DFT results

[r2SCAN+rVV10] intermetallic Sr₂MgRh (space group R3m): exfoliation energy = 33.5 meV/Å², exfoliation energy = 145 meV/atom, layer states at Fermi level = 0.37 per eV per atom, layer work function = 2.70 eV, layer net moment = 0.31 μB per formula unit
[r2SCAN+U+rVV10] YCrF₆ (yttrium chromium fluoride) (space group C2/m): exfoliation energy = 24.7 meV/Å², exfoliation energy = 80 meV/atom, exfoliation energy without relaxing the layer = 30.2 meV/Å², layer ionisation energy = 7.94 eV